Calculated properties

AlGa₂P₃(100) surface in Cmc2₁, no. 36, 5.8 Å film by PBE0@PBE → calculated electronic band gap 2.59 eV
Mo₂SeTe₃ in P3m1, no. 156, neutral missing tellurium atom (VTe) (site 1 of 3), 24-atom cell by DFT-PBE (remark: doubtful) → net spin magnetic moment per cell 0.117 Bohr magnetons, maximum spin magnetic moment on a single atom 0.039 Bohr magnetons
TiGeO₄(100) surface in Pmn2₁, no. 31, 8.7 Å film by DFT-PBEsol → E_vac − E_VBM 6.48 eV
TiMo in Cmmm, (010) surface, 11.6 Å film by DFT (LDA) → work function Φ 4.84 eV